{"formula": "amorphous SiO2 surface with OH at an areal density of 4.1 nm⁻²", "case": "N atom (in C7H18NSi, which has no bond to the surface; bonded to H, 2 C and Si; donating an H bond to O) of reacted trimethyl(pyrrolidino)silane (turned into C7H18NSi (with H from the slab, with no bond to the surface)), θ = 0.69 nm⁻²", "xc": "HSE06 ΔSCF on r2SCAN+rVV10 geometries", "remark": "not checked against measurements; one small patch, and a learned potential made the glass; the surface is metastable, as it has a lower form; other products may be lower", "core-level N 1s binding-energy shift (relative to N bonded to 2 C and Si in gaseous SiMe3(NC4H8)) [eV]": 2.51}
{"formula": "amorphous Al2O3 surface with OH at an areal density of 7.2 nm⁻²", "case": "C atom (bonded to 3 H and Al; one of 3 alike) of intact adsorbed AlMe3, θ = 0.90 nm⁻²", "xc": "HSE06 ΔSCF on r2SCAN+rVV10 geometries", "remark": "not checked against measurements; one small patch, and a learned potential made the glass; the surface is metastable, as it has a lower form; at best metastable, as a reacted form is lower; a bond of the surface opens", "C 1s XPS chemical shift vs. gas-phase Al(CH3)3 (its C bonded to 3 H and Al) [eV]": -1.59}
{"formula": "the gas-phase dissociative ionization e⁻ + WO2F → WOF + O⁺ + 2 e⁻", "xc": "B2GP-PLYP-D3(BJ)//ωB97X-D3(BJ)", "remark": "not checked against measurements", "Eth (thermochemical, 0 K) [eV]": 20.97}
{"formula": "single Al vacancy at the mixed Al/Rh-terminated RhAl(110) surface (CsCl type)", "case": "ideal bulk termination", "xc": "PBEsol", "remark": "the same calculation in r2SCAN missed its lab check on pure metals' adatoms; a lower path may exist", "migration barrier perpendicular to [001] [eV]": 2.31, "activation energy for diffusion perpendicular to [001] (formation + migration), stoichiometric crystal at 300 °C [eV]": 4.27}
{"formula": "NiSi (nickel monosilicide)", "sg": "Pnma", "case": "(101)-oriented surface, MnP-type structure, axes b < a < c, 18.8 Å slab, relaxed in the 1×1 cell, cut between atomic planes 0.71 Å apart, with Si outermost on both sides, for the Ni atom 0.56 Å below the outermost atom", "xc": "r2SCAN", "vertical shift from the bulk lattice site (positive towards the vacuum) [Å]": -0.02, "lateral atomic relaxation from the bulk-truncated position [Å]": 0.08, "Bader charge [e]": -0.54, "minimum Ni-Si distance [Å]": 2.194}
{"formula": "one Ar atom on free-standing monolayer h-BN with a six-atom hole (one ring) whose 6 rim atoms each carry one H", "xc": "rev-vdW-DF2 on r2SCAN+rVV10 geometries", "remark": "r2SCAN+rVV10 missed its lab check on the few such cases measured; partly strain, at r2SCAN+rVV10's lattice constant", "transition-state energy ETS for crossing the membrane, relative to the free gas [eV]": 1.55, "diffusion barrier through the sheet, starting from the physisorption site [eV]": 1.64}
{"formula": "the aqueous cleavage of the Si-N bond of Si(NHSiH3)3-NH2 (a cluster model of silicon nitride) by HCl", "case": "3 further explicit waters, etchant at 1 mol/L, its parts already together, associative path", "xc": "ωB97M-V/SMD//B3LYP-D4", "remark": "this method missed its lab check", "Gibbs free energy of association of the separated reactants into the reactant complex at 25 °C [kJ mol⁻¹]": -35.2, "ΔG‡(TS1) vs. separated reactants (Si–Cl formation, 25 °C) [kJ mol⁻¹]": 8.1, "Gibbs free energy change for forming the intermediate adduct from the separated reactants at 25 °C [kJ mol⁻¹]": -3.4, "ΔG_TS2 relative to the free reactants (Si-N breaking, T = 25 °C) [kJ mol⁻¹]": 20.2, "Gibbs energy ΔG of the post-reactive complex relative to the reactants at infinite separation (25 °C) [kJ mol⁻¹]": -0.7}
{"formula": "amorphous WO3 surface bearing 4.1 OH groups per square nanometer, a model of the native oxide on W metal", "case": "H2O adsorbed on a full inhibitor layer of butanethiol (bound by BuSH + OH* → C4H9S* + H2O; 4.1 per nm²), 1.46 nm² supercell", "xc": "r2SCAN+rVV10", "remark": "this method missed its lab check on layers' densities and losses; one patch of a glass that a learned potential made", "E_ads of the molecule (negative = bound) [eV]": -0.53}
{"formula": "wurtzite AlN with Mg on 8.33% of the cation sites and Zr on 8.33% of the cation sites", "case": "(0001) film at +2% biaxial strain, one quasi-random Al40Mg4Zr4N48 cell", "xc": "PBEsol", "remark": "the same calculation in r2SCAN+rVV10 missed its lab check", "piezoelectric coupling coefficient kt^2 [%]": 21.1}
{"formula": "amorphous Si3N4 surface with 4.3 NH2 nm⁻² and 4.3 NH nm⁻²", "case": "reaction N-H* + HfCp(OMe)3 → N-Hf(C5H5)(OMe)2* + MeOH (HfCp(OMe)3 = (cyclopentadienyl)trimethoxohafnium) at a full inhibitor layer of acetylacetone (enol) (bound by Hacac + NH2* → C5H7O2* + NH3; 3.4 per nm²), 1.16 nm² slab cell, gas phase at 10 Pa", "xc": "transition-state theory on r2SCAN+rVV10", "remark": "not checked against measurements; from a constrained structure, not a true saddle; its edge-sharing tetrahedra may be unusually reactive; one patch of a glass that a learned potential made; the final products' energy is unknown; the slab has a lower form; with estimated vibrations", "log10 of the net turnover frequency in s⁻¹ at 150 °C, neglecting competing reactions": -48.0, "log10 of the net turnover frequency in s⁻¹ at 250 °C, neglecting competing reactions": -39.8, "log10 of the net turnover frequency in s⁻¹ at 350 °C, neglecting competing reactions": -34.3}
{"formula": "hydrogen interstitial defect in amorphous In-Ga-Zn oxide of metal composition In:Ga:Zn = 5:1:3", "case": "independent structural model 3 with 168 atoms", "xc": "r2SCAN + transition-state theory", "remark": "a learned potential made the glass; the activation energy is too high, to judge by measurements", "activation energy of the defect diffusion coefficient, charge +1, 100–400 °C [eV]": 1.18, "lg(D0 / cm² s⁻¹), charge state +1, Arrhenius fit over 100–400 °C": -1.9}
{"formula": "Ir(CH2CCH2)(CO)3* dissociation into Ir(CO)3* and CH2CCH2* on Ir(211)", "xc": "harmonic transition-state theory on RPBE//rev-vdW-DF2", "200 °C forward rate constant, log10(k/s⁻¹)": 9.0, "300 °C forward rate constant, log10(k/s⁻¹)": 9.6, "400 °C forward rate constant, log10(k/s⁻¹)": 10.1, "base-10 logarithm of the per-site reverse rate constant in s⁻¹ at 300 °C and unit coverages": -3.2}
{"formula": "bare Nb(110)", "case": "etch step HCl(g) → Cl (on 3 Nb) + H (on 3 Nb) (HCl breaking its H-Cl bond), 1.23 nm² cell", "xc": "rev-vdW-DF2//r2SCAN+rVV10", "remark": "not checked against measurements", "reaction energy relative to the separated reactants [eV]": -3.40}
{"formula": "organosilicate glass (SiCOH) with CH2 as a quarter of its bridges (modelled as Si32C16O48H32)", "case": "one HF molecule, at one cell's lowest site, centred 2.44 Å from the nearest atom of the undisturbed glass, closest contact H to O 1.72 Å", "xc": "PBE0-D3(BJ) on r2SCAN+rVV10 geometries", "remark": "not checked against measurements; the glass is a bond-switching model", "solution energy E_sol (gas-phase reference, negative = bound) [eV]": -0.52}
{"formula": "gas-phase dissociative ionization e⁻ + EtCp → C5H4 (SMILES [C]1C=CC=C1) + C2H5⁺ + 2 e⁻", "case": "parent molecule: ethylcyclopentadienyl radical", "xc": "ωB97M-V//ωB97X-D3(BJ)", "remark": "not checked against measurements", "Eth (thermochemical, 0 K) [eV]": 12.45}
{"formula": "Si-terminated bare CoSi2(111) surface (outermost trilayer Si-Co-Si)", "case": "Cl atom (bonded to Si and Co of the surface) of reacted GeCl4 (split into Cl3Ge (on Co and Si) and Cl (on Co and Si)), θ = 0.91 nm⁻²", "xc": "r2SCAN ΔSCF on r2SCAN+rVV10 geometries", "remark": "not checked against measurements; other products may be lower", "Cl 2p3/2 BE shift (after adding the work function of the surface without adsorbates, reference: Cl attached to Ge in GeCl4 vapor) [eV]": -2.42, "Cl 2p3/2 binding-energy shift excluding final-state relaxation, relative to Cl bound to Ge in gaseous GeCl4 and aligned to the vacuum level by adding the adsorbate-free work function [eV]": 0.44, "Cl 2p3/2 core-level shift minus its initial-state part, both relative to Cl bonded to Ge in gas-phase GeCl4 and with the adsorbate-free surface work function added [eV]": -2.86}
{"formula": "gas-phase addition of BH3 to MoO2I2 to form MoH(O)(BH2O)I2", "xc": "ωB97M-V//ωB97X-D3(BJ)", "remark": "not checked against measurements", "enthalpy of reaction at 298 K [kJ mol⁻¹]": -113.3, "ΔGr at 1 bar and 100 °C [kJ mol⁻¹]": -64.4, "ΔGr at 1 bar and 200 °C [kJ mol⁻¹]": -50.6, "ΔGr at 1 bar and 300 °C [kJ mol⁻¹]": -36.8, "ΔGr at 1 bar and 400 °C [kJ mol⁻¹]": -23.1}
{"formula": "Hf(N(CH3)2)2(NH3)Cp adsorbed on Hf/N-terminated HfN(100)", "xc": "optB88-vdW//rev-vdW-DF2", "remark": "the same calculation in rev-vdW-DF2 missed its lab check; the program warned about an electronic state", "E_f (vs. Hf(s), CH4(g), NH3(g), H2(g)) [eV]": 4.51}
{"formula": "pristine rhodium (111) substrate", "case": "I atom (bonded to 3 Rh of the surface; one of 2 alike) of reacted SiH2I2 (split into SiH (on Rh), H (on Rh) and 2 × I (on Rh)), θ = 1.01 nm⁻²", "xc": "r2SCAN ΔSCF on r2SCAN+rVV10 geometries", "remark": "not checked against measurements; other products may be lower", "I 3d5/2 BE shift (after adding the work function of the surface without adsorbates, reference: I attached to Si in SiH2I2 vapor) [eV]": -1.79, "I 3d5/2 binding-energy shift excluding final-state relaxation, relative to I bound to Si in gaseous SiH2I2 and aligned to the vacuum level by adding the adsorbate-free work function [eV]": 1.40, "I 3d5/2 core-level shift minus its initial-state part, both relative to I bonded to Si in gas-phase SiH2I2 and with the adsorbate-free surface work function added [eV]": -3.19}
{"formula": "tetragonal rutile tin dioxide", "case": "complex formed by a Sn monovacancy and a Ti substitutional on Sn, minimum-energy geometry along the jump path", "xc": "r2SCAN", "remark": "not checked against measurements", "lowest diagonal component of the elastic dipole tensor in its principal axes, for charge state -4 and a Fermi level at the valence band edge (positive if it swells the crystal) [eV]": 6.3, "intermediate principal value of the elastic dipole tensor (positive = expansive) for charge state -4, Fermi level at the VBM [eV]": 9.1, "highest elastic dipole principal value for the defect with charge -4, Fermi level at the top of the valence band (expansion positive) [eV]": 9.9}
{"formula": "gaseous CdF⁻", "case": "singlet, anion of: cadmium monofluoride", "xc": "ωB97X-D3(BJ)", "distance between Cd and F [Å]": 2.197}
{"formula": "Bi-doped rutile TiO2 with 2 Bi replacing Ti and 1 O vacancy per 16 formula units", "case": "most stable ordering identified (Cm), optimized at zero stress, undistorted rutile axes labeled so that a ≤ b", "xc": "PBEsol on r2SCAN+rVV10 geometries", "remark": "not checked against measurements; the rutile cell can't hold a distortion that may lower it", "average Born effective charge of Bi along the a axis [e]": 4.46, "mean Born charge of bismuth in the b direction [e]": 4.46, "Born effective charge along c averaged over all Bi ions [e]": 5.69, "average Born effective charge of Ti along the a axis [e]": 6.04, "mean Born charge of titanium in the b direction [e]": 6.04, "Born effective charge along c averaged over all Ti ions [e]": 7.09}
{"formula": "I4/mmm Pt2Si(112) with one adsorbed F atom per cell", "case": "137 Å² surface cell", "xc": "LAK + Boltzmann transport", "remark": "the same calculation in r2SCAN missed its lab check on pure metals", "degree of diffuse electron scattering, 1 - p (0 when purely specular)": 0.797, "Δρ·d per surface, thick-film limit, averaged over current directions [μΩ cm nm]": 23.87, "(ρ_film − ρ0)·t/2 for a thick film with two identical surfaces, j ∥ [11-1] [μΩ cm nm]": 21.12, "(ρ_film − ρ0)·t/2 for a thick film with two identical surfaces, j ∥ [1-10] [μΩ cm nm]": 26.59, "diffuse surface scattering cross section per defect [Å²]": -0.5, "added resistivity × thickness versus the clean surface, scaled to one defect per nm² [μΩ cm nm]": -0.15}
{"formula": "clean (110) surface of tungsten", "case": "reaction Hf(NMe2)4 → C8H23HfN4* + H* (by C-H scission; Hf(NMe2)4 = tetrakis(dimethylamido)hafnium) at a full inhibitor layer of benzenethiol (bound by PhSH → C6H5* + S* + ½ H2; 2.0 per nm²), 1.48 nm² slab cell, gas phase at 10 Pa", "xc": "transition-state theory on rev-vdW-DF2//r2SCAN+rVV10", "remark": "not checked against measurements; an unconfirmed saddle; with estimated vibrations", "Arrhenius activation energy at 250 °C, relative to the adsorbed state [eV]": 0.41, "log k (base 10, k in s⁻¹) for the surface reaction from the adsorbed state at 250 °C": 4.5, "log10 of the fraction of impinging molecules that react at 250 °C": -7.4}